Computed values

fluorine-terminated m-HfO2(001) with a bridging F density of 7.6 nm⁻², surface Hf atom (bonded to 4 O and 2 F, and to N of the adsorbate; 0.9 Å below the adsorbate-free surface's top heavy atom) beside intact adsorbed SiMe3(NMe2), coverage 0.95 per nm² by r²SCAN ΔSCF on r²SCAN+rVV10 geometries (remark: its lab check passed, but had no case like this; one of several forms of this termination; the surface is metastable, as it has a lower form; less sure for a transition metal in a compound) => ΔBE(Hf 4f7/2) vs. the substrate peak 0.09 eV, initial-state contribution to the Hf 4f7/2 core-level shift relative to the substrate peak -0.06 eV, Hf 4f7/2 core-level shift from the substrate line (final-state part only) 0.15 eV